Simulation summary

1. hexagonal Zr3Mn3Ge2Si (space group No. 189), (10-10) facet, 5.7 Å thick film: PBEsol+DMFT largest lasting magnetic moment of any d shell in the paramagnetic regime 3.016 μ_B, largest instantaneous d-electron local moment 3.304 μ_B
2. monoclinic manganese(IV) chloride (space group No. 15), neutral point defect Cl(i), calculated in a cell of 30 atoms: PBEsol+DMFT largest lasting magnetic moment of any d shell in the paramagnetic regime 4.049 μ_B, largest instantaneous d-electron local moment 4.148 μ_B
3. triclinic ZnCuMo2O8 (space group No. 2): PBEsol+DMFT largest lasting magnetic moment of any d shell in the paramagnetic regime 0.810 μ_B, largest instantaneous d-electron local moment 0.931 μ_B
4. cubic NbRhNi4 (space group No. 216), neutral point defect Rh(Nb), calculated in a cell of 24 atoms: PBEsol+DMFT largest lasting magnetic moment of any d shell in the paramagnetic regime 0.197 μ_B, largest instantaneous d-electron local moment 1.745 μ_B
5. rhombohedral AgMnSe2 (space group No. 160): PBEsol+DMFT (remark: not the ground state) largest lasting magnetic moment of any d shell in the paramagnetic regime 3.813 μ_B, largest instantaneous d-electron local moment 3.955 μ_B
6. trigonal Ti2Co5Ag3 (space group No. 156), point defect Cd(Ag) (site 1 of 3), x_Cd = 11.1%: PBEsol+DMFT largest lasting magnetic moment of any d shell in the paramagnetic regime 1.351 μ_B, largest instantaneous d-electron local moment 1.766 μ_B
7. orthorhombic Hf3Ti2In (space group No. 65): PBEsol+DMFT largest lasting magnetic moment of any d shell in the paramagnetic regime 0.242 μ_B, largest instantaneous d-electron local moment 1.650 μ_B, effective mass enhancement 1.121
8. tetragonal Ir2CoNi (space group No. 119), (100) facet, 3.6 Å thick film: PBEsol+DMFT largest lasting magnetic moment of any d shell in the paramagnetic regime 1.365 μ_B, largest instantaneous d-electron local moment 1.812 μ_B, effective mass enhancement 2.379